Computed values

tetragonal lead titanate, point defect N_O, on the 2c site with 2 Ti neighbours at a mean 1.97 Å | DD-RSH-CAM | d_min(N–O), q = +5 1.21 angstrom | magnitude of the N displacement from its lattice site for defect charge +5 2.05 angstrom